First-principles data

Q: What does r2SCAN+rVV10 give for Ni3Te2 in P21/m, monoclinic?
A: The width of the photon-energy range with indefinite permittivity is 0.00 eV, the chroma in the L*a*b* color space is 11, the CIELAB L* is 73.2, the color coordinate a* is 7, the CIE 1976 colour parameter b* is 9 and the lowest of the three principal plasma energies is 2.56 eV.